Calculated properties

When Ba₂CdNbO₆ [I4/m] is calculated with r2SCAN, the atomic volume is 14.7 Å³ per atom.
When KLi3Lu4Si4O16 [P1] is calculated with r²SCANh, the atomic volume is 12.2 Å³ per atom.
We ran r²SCAN+rVV10 on TlBi [P3m1] and found that its atomic volume is 31.5 Å³ per atom.
We ran r²SCAN+rVV10 on Cs2Au2Cd [Immm] and found that its atomic volume is 32.8 Å³ per atom.
We ran r²SCAN+rVV10 on GeAs2Te2 [R-3m] and found that its atomic volume is 25.5 Å³ per atom.
When BaSr₃Al₂Ir₂SbAsO₆ [P4mm] is calculated with r2SCAN, the atomic volume is 16.1 Å³ per atom.
When Li3La3Te2O12 [Ia-3d] is calculated with HSE06, the atomic volume is 12.9 Å³ per atom.
When Y₂Sc₄Si₆O₂₁ [C2/m] is calculated with r2SCAN, the atomic volume is 12.0 Å³ per atom.